Simulation summary

free-standing slab model of the anatase (I41/amd) TiO2 (100) surface containing 8 cation layers, 2×1 slab, coverage of 4 H2O per 72 Å² on each face by r2SCAN+rVV10 (remark: not checked against measurements) -> surface stress component parallel to the 7.55 Å lattice vector (positive = tensile) 0.83 N/m, surface stress perpendicular to the 7.55 Å cell edge (tensile positive) 1.01 N/m, absolute off-diagonal component of the surface stress tensor, with one axis along the 7.55 Å cell edge 0.16 N/m